{"compound": "ZrHf₃O₈", "space_group": "#122", "method": "DFT-PBE", "energy of formation [eV per atom]": -3.52}
{"compound": "Pb₃S₂Se", "space_group": "#139", "method": "DFT-PBE", "energy of formation [eV per atom]": -0.55}
{"compound": "ZrSi₅C₃Ge₃", "space_group": "#156", "method": "DFT-PBE", "remark": "doubtful: it includes the strain energy of another functional's geometry", "energy of formation [eV per atom]": 0.09}
{"compound": "Al₃NAs₂", "space_group": "#119", "method": "DFT-PBEsol", "energy of formation [eV per atom]": -0.50}
{"compound": "Ga₅InAs₆", "space_group": "#156", "method": "r2SCAN+D3(BJ)", "remark": "doubtful: it includes the strain energy of another functional's geometry", "energy of formation [eV per atom]": -0.41}
{"compound": "ZrNb₂PdSi₄", "space_group": "#6", "method": "MS2", "remark": "doubtful: it includes the strain energy of another functional's geometry", "energy of formation [eV per atom]": -0.43}
{"compound": "SrPI", "space_group": "#107", "method": "MACE-MPA-0 (machine-learned potential)", "energy of formation [eV per atom]": -0.79}
{"compound": "ScAlN₂", "space_group": "#12", "method": "r2SCAN+D3(BJ)", "energy of formation [eV per atom]": -1.80}
{"compound": "Mg4HgO5", "space_group": "Immm", "method": "DFT-PBE", "energy of formation [eV per atom]": -2.07}
{"compound": "HfSiC₂", "space_group": "#156", "method": "RPBE", "energy of formation [eV per atom]": -0.15}
{"compound": "Hg₃ZnS₂Se₂", "space_group": "#8", "method": "DFT (r2SCAN)", "remark": "doubtful", "energy of formation [eV per atom]": -0.36}
{"compound": "CuPt-ordered InGaAs2", "space_group": "R3m", "method": "MACE-MPA-0 (machine-learned potential)", "energy of formation [eV per atom]": -0.27}
{"compound": "WSeO₆", "space_group": "#4", "method": "DFT-PBEsol", "energy of formation [eV per atom]": -1.18}
{"compound": "SnO2", "space_group": "Fd-3m", "method": "TPSS", "energy of formation [eV per atom]": -1.23, "expt.": "SnO2 (rutile, P42/mnm): formation enthalpy = -138.8 kcal/mol"}
{"compound": "La₂CoCuSb₄", "space_group": "#115", "method": "DFT-PBEsol", "energy of formation [eV per atom]": -0.69}
{"compound": "CdCrTe2", "space_group": "R3m", "method": "DFT-PBEsol", "energy of formation [eV per atom]": 0.00}